DFT-HSE06 gives CaSb2Te4 [R-3m] a theoretical minimum direct energy gap of 0.88 eV and a theoretical band gap with SOC of 0.52 eV.

DFT-HSE06 predicts that monoclinic Mg4ZnO5 [C2/m, No. 12] has a theoretical minimum direct energy gap of 5.54 eV.

DFT-HSE06 predicts that orthorhombic BiSbSe2S2 [Cmc2_1, No. 36] has a theoretical minimum direct energy gap of 1.46 eV.

DFT-HSE06 gives rhombohedral Sc6IrO12 [R-3, No. 148] a theoretical minimum direct energy gap of 2.29 eV.

DFT-HSE06 gives AgCuReCl6 [R3] a theoretical minimum direct energy gap of 2.46 eV and a theoretical band gap with SOC of 2.24 eV.

HSEsol gives monoclinic InSnF5 [C2/c, No. 15] a theoretical minimum direct energy gap of 4.30 eV, a theoretical band gap with SOC of 4.26 eV, a ρ of 4.57 g/cm³ and an E_compound − E_competing phases of 21 meV atom⁻¹.

DFT-HSE06 predicts that rhombohedral ScGa3O6 [R3, No. 146] has a theoretical minimum direct energy gap of 5.32 eV and a theoretical band gap with SOC of 5.17 eV.

DFT-HSE06 predicts that orthorhombic MgZn4Se5 [Imm2, No. 44] has a theoretical minimum direct energy gap of 2.31 eV.

DFT-HSE06 predicts that cubic Ba2BiGaO6 [Fm-3m, No. 225] has a theoretical minimum direct energy gap of 0.31 eV.

DFT-HSE06 gives orthorhombic Rb2SnO2 [P2_12_12_1, No. 19] a theoretical minimum direct energy gap of 3.03 eV and a theoretical band gap with SOC of 3.03 eV.

DFT-HSE06 predicts that triclinic B9C2N9 [P1, No. 1] has a theoretical minimum direct energy gap of 2.56 eV.

DFT-HSE06 gives monoclinic Sr2GdRuO6 [P2_1/c, No. 14] a theoretical minimum direct energy gap of 2.51 eV.

DFT-HSE06 predicts that Bi2NiO4 [P4/ncc] has a theoretical minimum direct energy gap of 2.82 eV, a ρ of 8.72 g/cm³ and an E_compound − E_competing phases of 50 meV atom⁻¹.

DFT-HSE06 predicts that double perovskite Ca2AlNbO6 has a theoretical minimum direct energy gap of 5.17 eV.

r²SCAN+rVV10 predicts that orthorhombic Ba4InAs3Te [Cmmm, No. 65] has a theoretical minimum direct energy gap of 0.66 eV.

DFT-HSE06 predicts that tetragonal Sc2MoO6 [P4_2/mnm, No. 136] has a theoretical minimum direct energy gap of 3.16 eV, a theoretical band gap with SOC of 3.14 eV, a ρ of 4.49 g/cm³ and an E_compound − E_competing phases of 98 meV atom⁻¹.